Calculated properties

r²SCAN predicts that zinc tin nitride (ZnSnN₂) [Pmc2₁] has a bulk modulus of 153 GPa. r²SCAN gives Hf₂Sb₂H [P-4m2] a bulk modulus of 60 GPa. r²SCAN predicts that TmLuOs intermetallic [Pnma] has a bulk modulus of 103 GPa. r²SCAN gives FeCo₆ intermetallic [I4/mmm] a bulk modulus of 204 GPa. r²SCAN gives perovskite RhCaO₃ a bulk modulus of 185 GPa. r²SCAN gives the manganese titanium tin oxide MnTi₁₆Sn₃O₄₀ [P1] a bulk modulus of 198 GPa. r2SCAN+U gives NiMgGe₂O₆ [R3] a bulk modulus of 202 GPa. r²SCAN gives the sodium cerium sulfide NaCeS₂ [R-3m] a bulk modulus of 42 GPa. r²SCAN predicts that La₂Ir₃Al₅ intermetallic [Ibam] has a bulk modulus of 125 GPa. r2SCAN+rVV10 gives NiIn8Ga7Sb16 [Fmm2] a bulk modulus of 50 GPa. r2SCAN+rVV10 gives Zr₂CN [R-3m] a bulk modulus of 251 GPa. r2SCAN+rVV10 gives Au5Sn [R32] a bulk modulus of 142 GPa. r2SCAN+rVV10 predicts that the samarium chromium boride SmCrB₄ [Pbam] has a bulk modulus of 201 GPa. r²SCAN gives TiCr2AlC2 [P63/mmc] a bulk modulus of 167 GPa. r2SCAN+rVV10 predicts that NiPdGa intermetallic [Pnma] has a bulk modulus of 181 GPa. Measurements on GeO2 (P42/mnm) find a bulk modulus of 250 GPa (rutile type). DFT-LDA gives rutile germanium oxide a bulk modulus of 252 GPa.